{"compound": "amorphous In-Ga oxide (In:Ga = 1:1)", "system": "O atom (bonded to 1 In and 2 Ga; 3.47 Å from the defect) at interstitial H (charge +1; as a hydroxyl; nearest metals Ga at 2.5 Å, Ga at 2.6 Å, In at 2.7 Å, In at 3.0 Å and In at 3.0 Å)", "method": "HSE06 on r2SCAN geometries", "remark": "such values missed their lab check; a learned potential made the glass", "electric quadrupole coupling constant C_Q of the O-17 nucleus [MHz]": 6.70}
{"compound": "TiN(111), with a full layer of O in the places of the next N, and H on one O in three", "system": "Mo(CO)6 adsorbed, 0.93 nm² cell, gas at 10 Pa", "method": "transition-state theory on r2SCAN+rVV10", "remark": "not checked against measurements", "log10 θ_eq of the intact molecule at 250 °C, neglecting reactions": -8.7}
{"compound": "fcc aluminum", "system": "aluminum-vacancy-assisted migration of aluminum-site tantalum, path: the lowest for long-range travel", "method": "RPBE", "remark": "the same calculation in PBEsol missed its lab check", "lowest eigenvalue of the saddle-point elastic dipole tensor relative to the orientation-averaged ground state (positive for lattice expansion) [eV]": -3.9, "middle principal value of the elastic dipole difference between the transition state and the orientational average of the ground state, positive for expansion [eV]": -1.1, "max. principal value of the migration dipole tensor, transition state minus orientational average of the ground state (> 0 for expansion) [eV]": 6.8}
{"compound": "WF6 on amorphous Si3N4 (4.3 NH2 and 4.3 NH per nm²)", "system": "coverage 0.86 per nm², intact", "method": "rev-vdW-DF2//r2SCAN+rVV10", "remark": "not checked against measurements; partly dissociated, with a bond stretched by over 18%; one small patch, and a learned potential made the glass; the surface is metastable, as it has a lower form", "adsorption energy, defined as E(adsorbate/surface) − E(surface) − E(free adsorbate) [eV]": -1.05}